Simulation summary

TiN(001) on NaCl(001) (rock salt structure) was studied in r2SCAN+rVV10, where its equilibrium interface separation deq equals 2.99 Å.
FeBiBa2O5 (Cmc21, orthorhombic) was studied in DFT-r2SCAN, where its smallest spin wave velocity equals 0.26 km/s.
Within HSE06 with spin–orbit coupling, holes in the valence band of Zn3HgO4 (Pmn21, orthorhombic) is found to have a peak thermoelectric power factor per relaxation time at 300 K of 10 ×10¹⁰ W/(m K² s), a peak thermoelectric power factor per relaxation time at 600 K of 31 ×10¹⁰ W/(m K² s) and a peak thermoelectric power factor per relaxation time at 900 K of 47 ×10¹⁰ W/(m K² s).
Within DFT-r2SCAN, AgTeO4 (Pca21, orthorhombic) is found to have a largest spin-wave velocity of 46 km/s.
Within DFT-r2SCAN, Al2Au2AgSr (P-3m1, trigonal) is found to have an Au-site Vzz of 5.42 ×10²¹ V/m², an Au quadrupolar asymmetry parameter ηQ of 0.00, an Au NQCC (absolute value) of 71.7 MHz and a highest NQR transition frequency for Au of 35.9 MHz.
Ir4LaCa (F-43m, cubic) was studied in DFT-r2SCAN, where its Ir-site Vzz equals -22.7 ×10²¹ V/m², its Ir quadrupolar asymmetry parameter ηQ equals 0.00, its Ir NQCC (absolute value) equals 449 MHz and its highest NQR transition frequency for Ir equals 224 MHz.
Within r2SCAN with spin–orbit coupling, Au4CuMn (C2/m, monoclinic) is found to have a magnetocrystalline anisotropy constant of 0.83 MJ/m³ and an E_MAE of 0.50 meV per magnetic atom.
Experiment gives Au on TiO2 a work of adhesion of 0.71 J/m² ((110) face, solid metal particles, ultrahigh vacuum, HRSEM particle shape). an Au(001) coating on rutile-type TiO2(100) was studied in r2SCAN+rVV10 (remark: this method failed a lab check: a work of adhesion's change between two substrates), where its ideal work of separation (W_sep) equals 0.48 J/m^2, its adhesion work (no more than twice the surface energy of the metal) equals 0.48 J/m^2 and its θc equals 131 deg.